| Crystal | Symmetry | Case | Functional | Remark | ΔEf [eV/atom] | expt. |
|---|---|---|---|---|---|---|
| Ti₅V₃N₂ | I4/mmm | - | DFT (PBEsol) | - | -0.73 | - |
| ordered Cu₂HgSiS₂Te₀.₅Se₁.₅ | P1 | - | r2SCAN meta-GGA | - | -0.39 | - |
| InGa2Al2Sb5 | Cm | - | r2SCAN+SOC | doubtful: it includes the strain energy of another functional's geometry | -0.24 | - |
| ZnSnSb2 | I-42d | - | MACE-MPA-0 (machine-learned potential) | - | -0.06 | - |
| La₃PdPtGe₄ | Cm | - | DFT (PBEsol) | - | -0.98 | - |
| Y3Ge2 | P4/mbm | - | AM05 | doubtful: it includes the strain energy of another functional's geometry | -0.86 | - |
| AgAuO₂ | P2₁/m | - | BEEF-vdW | doubtful: it includes the strain energy of another functional's geometry | -0.04 | - |
| ScMnSi | Pnma | - | r2SCAN meta-GGA | - | -0.66 | - |
| TaN | I41md | - | r2SCAN+SOC | doubtful: it includes the strain energy of another functional's geometry | -1.28 | TaN (phase not stated): formation enthalpy = -252.4 kJ/mol, or -1.308 eV/atom (298 K) |
| Y5ScIn2N2 | I4/mmm | - | r2SCAN meta-GGA | - | -1.22 | - |
| NaTl₂BiI₆ | R3 | - | PET-OMat-S (machine-learned potential) | - | -0.82 | - |
| Zr₃Fe₂Cu | P4/mmm | - | SCAN+rVV10 | doubtful: it includes the strain energy of another functional's geometry | -0.15 | - |
| Mg6InBi5 | P-1 | - | r2SCAN meta-GGA | - | -0.14 | - |
| NiCu₅ | P-3m1 | - | MACE-MPA-0 (machine-learned potential) | - | 0.00 | - |
| ScAgF₄ | P2₁/c | - | HSE06 hybrid DFT | doubtful: it includes the strain energy of another functional's geometry | -3.15 | - |
| TaIrNi₄ | F-43m | - | DFT (PBEsol) | - | -0.33 | - |
| ordered Mg₂Hf₀.₅Zr₀.₅FeRh₄ | I4/mmm | - | SevenNet-l3i5 (machine-learned potential) | - | -0.58 | - |
| RbYTlInI₆ | R3 | - | DFT-LDA | - | -1.33 | - |
| TaTi₃Ru₂Rh₂Co₄Al₄ | Fmm2 | - | r2SCAN meta-GGA | doubtful: it includes the strain energy of another functional's geometry | -0.72 | - |
| CuNi₃Al₆ | Amm2 | - | rev-vdW-DF2 | doubtful: it includes the strain energy of another functional's geometry | -0.41 | - |
| SrGaN | P4/nmm | - | r2SCAN meta-GGA | - | -0.74 | - |
| Ta₃NbC | C2/m | - | vdW-DF3-opt2 | doubtful: it includes the strain energy of another functional's geometry | -0.31 | - |
| AgHg₂GaSe₃S | Cm | - | r2SCAN meta-GGA | - | -0.39 | - |
| ordered Mo₁.₅W₀.₅S₃ | Pm | - | DFT (PBEsol) | - | -0.78 | - |
| Ba3W2O9 | R-3c | - | BEEF-vdW | doubtful: it includes the strain energy of another functional's geometry | -2.74 | - |
| Ti2CrGa2 | P4/mbm | - | r2SCAN meta-GGA | - | -0.33 | - |
| MgTaPt₂ | P4/mmm | - | r2SCAN meta-GGA | - | -0.80 | - |
| Au₄GaSnSb₂ | I4/mmm | - | PET-MAD-S 1.6 (machine-learned potential) | - | 0.00 | - |
| Fe₂PtNi₅ | Pbam | - | r2SCAN meta-GGA | - | -0.17 | - |
| CaCuAuSiSe₄ | C2 | - | DFT (PBEsol) | - | -0.63 | - |
| KBr3 | R-3m | - | HSE06 hybrid DFT | - | -1.01 | - |
| ordered W₀.₅Mo₀.₅O₃ | Pm | atomically thin sheet, 1 layer | LAK | doubtful: it includes the strain energy of another functional's geometry | -2.22 | - |